First-principles data

Formula  Symmetry  System  Functional  Remark  Result
BN  F-43m  vacancy of B, charge 0, spin 3/2, about Td symmetry, nucleus: B with 4 N at 1.56 Å, 2.97 Å from the atom with the most spin, mean of 6 alike  HSE06  in a test radical the isotropic part was over 25% off the all-electron value  ¹¹B Fermi contact term A_iso -0.34 MHz; b(¹¹B) (A∥ = a + 2b) 0.37 MHz
amorphous TiO₂ with 4.1 OH/nm²  -  reaction O-H* + Ru(EtCp)(NC4H4) → O-Ru(NC4H4)* + EtCpH (Ru(EtCp)(NC4H4) = (ethylcyclopentadienyl)(pyrrolyl)ruthenium), in-plane cell area 1.46 nm²  rev-vdW-DF2//r2SCAN+rVV10  not checked against measurements; one patch of a glass that a learned potential made; other bonds change too  ΔEr for non-interacting reactants going to non-interacting products 3.15 eV; reaction energy for desorption of the gaseous product 3.06 eV